Computed values

compound	symmetry	method	remark	result	experiment
Pb3Bi2Te6	R-3m	DFT-HSE06	-	theoretical least direct gap 1.00 eV; theoretical band gap with spin-orbit coupling 0.00 eV	-
orthorhombic Sr₂Sn	Pnma	DFT-HSE06	-	theoretical least direct gap 0.59 eV; theoretical band gap with spin-orbit coupling 0.56 eV	-
hexagonal InGa₃Se₄	P6₃mc	DFT-HSE06	-	theoretical least direct gap 1.55 eV	-
SrBi2O6	P-31m	DFT-HSE06	-	theoretical least direct gap 3.05 eV; theoretical band gap with spin-orbit coupling 2.96 eV; density 6.97 g/cm³; energy above competing phases 24 meV/atom	optical gap = 1.93 eV (diffuse reflectance)
NdCuS2	P21/c	DFT-HSE06	4f levels left out	theoretical least direct gap 2.15 eV; theoretical band gap with spin-orbit coupling 2.14 eV	-
trigonal Ba₃CeCr₂O₉	P-3m1	DFT-HSE06	-	theoretical least direct gap 2.30 eV	-
monoclinic Al₂Ge₂O₇	C2/c	DFT-r2SCAN	-	theoretical least direct gap 4.43 eV	-
tetragonal K₄ZrTe₄	P4₂/nmc	DFT-HSE06	-	theoretical least direct gap 2.93 eV	-